Simulation summary

Compound	Symmetry	Case	Method	Remark	Surface energy [J/m²]
VSb2I2	P-3m1	(01-14) surface	r2SCAN+rVV10	-	0.43
Li₂MgNi₂	R-3m	(01-12) slab, NSP calculation	DFT-PBEsol	-	0.78
CrO(PO₄)	Pnma	(101) slab	DFT (r2SCAN)	-	0.58
NaTi₂N₃	P-3m1	(01-12) slab	DFT (r2SCAN)	-	1.11
K2TiO2(O2)	C2/c	(001) surface	DFT (r2SCAN)	-	0.52
VGaAl₂	I-4m2	(112) slab	r2SCAN+rVV10	-	1.79
LaCu₄Al	Cmmm	(131) slab	DFT (r2SCAN)	-	1.33
Pb₅Hf₄ZrO₁₅	R3m	(11-20) slab	DFT (r2SCAN)	-	1.29
InTh₃Te₂	Cmcm	(010) slab	r2SCAN+rVV10	-	0.53
CaAuSb	F-43m	(210) slab	DFT (r2SCAN)	-	0.74
Ni₂RhGe₃	Cmmm	(001) slab, NSP calculation	DFT (r2SCAN)	-	1.16
Ag₅Hg₂In₅(SO₄)₁₂	P2	(10-1) slab	DFT (r2SCAN)	-	0.38
K₅Bi₆Te₁₂	R-3m	(01-15) slab	r2SCAN+rVV10	-	0.41
Ba₃AgN	Pm-3m	(100) slab	DFT-PBEsol	perhaps lowered by a distortion	0.26
Sr₃Mg₄ON₄	P2/m	(10-2) slab	DFT (r2SCAN)	-	0.84
Na₃Ti₃Mo₄Si₄N₁₆	P-3m1	(0001) slab	DFT (r2SCAN)	-	0.04